{"formula": "MgTe2", "sg": "No. 58", "xc": "r2SCAN", "net magnetic moment [μB per atom]": 0.00}
{"formula": "SnLa2H", "sg": "No. 129", "xc": "LDA", "density [g/cm³]": 6.83, "energy above competing phases [meV/atom]": 6, "states at Fermi level [per eV per atom]": 0.99}
{"formula": "Ca3Mg6SnGeSi3", "sg": "P63", "xc": "r2SCAN", "volume [Å³ per atom]": 22.6}
{"formula": "PtI2", "sg": "No. 58", "case": "temperature: 300", "xc": "r2SCAN+rVV10", "lattice thermal conductivity in its best direction at 300 K by the Boltzmann equation in r2SCAN [W/(m K)]": 5.71, "mean lattice thermal conductivity with one isotope of each element at 300 K by the Boltzmann equation in r2SCAN [W/(m K)]": 2.15, "share of the heat-carrying phonons' scattering that is by four-phonon collisions at 300 K by the Boltzmann equation in r2SCAN [%]": 28.1, "free path beyond which half of the heat is carried at 300 K by the Boltzmann equation in r2SCAN [nm]": 11.4, "lattice thermal conductivity along a at 300 K by the Boltzmann equation in r2SCAN [W/(m K)]": 0.36, "lattice thermal conductivity along b at 300 K by the Boltzmann equation in r2SCAN [W/(m K)]": 0.36}
{"formula": "NiFeSi4", "sg": "No. 123", "xc": "r2SCAN", "bulk modulus [GPa]": 187}
{"formula": "Mn3Ni2Rh", "sg": "P-3m1", "xc": "r2SCAN", "largest atomic moment [μB]": 3.80, "magnetisation [T]": 2.09, "size of the spin polarisation at Fermi level [%]": 98, "lead of parallel spins over the best other order [meV per magnetic atom]": 79}
{"formula": "MoKAs", "sg": "No. 176", "xc": "r2SCAN", "shear modulus [GPa]": 13, "Young's modulus [GPa]": 34}
{"formula": "BiAg6Li11NaSb5", "sg": "No. 115", "xc": "r2SCAN", "formation energy [eV per atom]": -0.48}
{"formula": "α-SnTe", "xc": "HSE06 with spin-orbit coupling where it matters, at 300 K", "density-of-states mass of the holes in HSE06 [mₑ]": 0.18}
{"formula": "V2LiO4", "sg": "No. 227", "xc": "SCAN", "formation energy [eV per atom]": -2.65}
{"formula": "MoTiZnO6", "sg": "No. 60", "xc": "r2SCANh", "electronic permittivity": 5.41, "lowest optical vibration at Γ [cm⁻¹]": 45, "highest vibration at Γ, with the longitudinal shift [cm⁻¹]": 914}
{"formula": "ZrO3", "sg": "No. 11", "xc": "r2SCAN with independent particles and G0W0's gap, where absorption reaches 1 per μm", "remark": "by direct transitions alone, 0.22 eV above the indirect gap", "photon energy at which absorption reaches 1 per μm [eV]": 6.32}
{"formula": "Ag2BiNi2As3O12(110) surface", "sg": "No. 142", "xc": "r2SCAN+U", "work function [eV]": 6.28}
{"formula": "Be2GeS4", "sg": "No. 121", "xc": "r2SCAN", "formation energy [eV per atom]": -0.83}
{"formula": "SnGaNaP2", "sg": "No. 186", "xc": "HSE06", "calculated least direct gap [eV]": 1.71, "density [g/cm³]": 3.94, "energy above competing phases [meV/atom]": 17}
{"formula": "sphalerite (ZnS)", "case": "temperature: 300", "measured": "thermal conductivity = 0.264 W/(cm K) (zincblende, 273 K)", "xc": "r2SCAN", "lattice thermal conductivity in its best direction at 300 K by the Boltzmann equation in r2SCAN [W/(m K)]": 35.96, "mean lattice thermal conductivity with one isotope of each element at 300 K by the Boltzmann equation in r2SCAN [W/(m K)]": 40.50, "share of the heat-carrying phonons' scattering that is by four-phonon collisions at 300 K by the Boltzmann equation in r2SCAN [%]": 18.5, "free path beyond which half of the heat is carried at 300 K by the Boltzmann equation in r2SCAN [nm]": 290.4, "lattice thermal conductivity along a at 300 K by the Boltzmann equation in r2SCAN [W/(m K)]": 35.96, "lattice thermal conductivity along b at 300 K by the Boltzmann equation in r2SCAN [W/(m K)]": 35.96}